Computed values

- cobalt molybdenum fluoride CoMoF7 (Imma): r²SCAN+U+rVV10 calculated density 3.60 g/cc, decomposition energy (negative if stable) 33 meV per atom
- Tl3FeI5 (Pmma): r²SCAN+U+rVV10 heat of formation -0.6 eV/atom
- Ca3TbAlTi3O12 (Ibca): B3LYP heat of formation -3.5 eV/atom
- copper ruthenium tungsten oxide Cu2RuWO6 (P1): r²SCAN V/N 11 A^3/atom
- TiMoPt2 intermetallic (Pmma): r²SCAN heat of formation -0.7 eV/atom
- gadolinium oxide Gd16O21 (R3): r²SCAN (remark: the magnetic order is undecided) highest magnetic moment on any atom 6.88 Bohr magnetons, Js 0.52 T, energy change from FM to the most stable non-FM ordering -19.9 meV per magnetic atom
- lanthanum palladium sulfide La2Pd2S5 (P21/m): r²SCAN+rVV10 V/N 22 A^3/atom
- WMn6Al intermetallic (Pmmm): r²SCAN heat of formation 0.0 eV/atom
- Au2Ga2SiO4 (P3): r²SCAN heat of formation -1.7 eV/atom
- VMnFeGa (F-43m): r²SCAN heat of formation -0.2 eV/atom
- bismuth indium niobium telluride BiInNbTe5 (P3): r²SCAN+rVV10 heat of formation -0.4 eV/atom
- Al3NTe3 (P1): r²SCAN+rVV10 V/N 26 A^3/atom
- dibarium titanate (I4/mmm): r²SCAN theoretical energy gap 2.2 eV
- Cu2Hg2SiSe5 (C2): r²SCAN+rVV10 theoretical minimum direct band gap 0.10 eV
- BeCN2 (I-42d): a fit to the RPA's screening (on r²SCAN's bands) inverse screening length 1.42 Å⁻¹
- monoclinic zinc metasilicate pyroxene: the RPA on two polymorphs random-phase approximation (RPA) correction to the energy with respect to the initial structure 0.0 meV per atom, ΔE_RPA relative to the initial structure 0.0 meV per atom
- ZrC2O6 (P-1): r²SCAN+rVV10 V/N 13 A^3/atom
- zirconium oxide Zr3O (P63/mmc), (0001)-oriented surface: r²SCAN surface energy 1.1 J m⁻²
- Ca5Zr3Ge6SiTeO28 (P1): r²SCAN V/N 11 A^3/atom
- Sr8Fe3Ga4CrP4O12 (P-42m): r²SCAN V/N 15 A^3/atom
- RhSiSb (C2/m): r²SCAN+rVV10 heat of formation -0.5 eV/atom
- VMnAu intermetallic (P4/nmm): GGA-PBEsol magnetic moment per atom 0.0 μ_B/atom
- vanadium molybdenum fluoride VMoF7 (Imma): r²SCAN+U bulk modulus B 27 GPa
- NdCo2In intermetallic (Pmma), (001)-oriented surface: r²SCAN E_vac − EF 3.6 eV
- Li3ScNi2 intermetallic (P3): r²SCAN heat of formation -0.2 eV/atom
- Fe2AsN (P4/mmm): r²SCAN (remark: not an altermagnet) current spin polarization along the optimal direction 0.00 %, maximum altermagnetic spin splitting 0.00 eV, avg. altermagnetic splitting ΔE_avg 0.000 eV
- WNiCu2 intermetallic (Pm): r²SCAN heat of formation 0.0 eV/atom
- LaMg2MnGaP4 (P3m1): r²SCAN+rVV10 calculated density 3.84 g/cc, decomposition energy (negative if stable) 58 meV per atom, crystal binding energy relative to isolated atoms 4.04 eV/atom, total density of states (TDOS) at EF 0.06 per eV per atom
- FeRhO2(SO4) (C2): r²SCAN+U+rVV10 V/N 12 A^3/atom
- AgFeSeO4 (P63): a learned potential, on a structure that the potential relaxed and DFT didn't MLIP-relaxed volume (no DFT relaxation) 14.98 A^3/atom, E_f (MLIP energy and geometry, not DFT-relaxed) -0.946 eV/atom, energy relative to competing phases from a machine-learning potential, on a geometry optimized with the potential but not with DFT 148 meV per atom
- tungsten manganese boride W2MnB2 (P4/mbm), (201)-oriented surface: r²SCAN E_vac − EF 4.8 eV
- La3Co2TlSn6 (Cmmm): r²SCAN shear modulus 41 GPa, E 104 GPa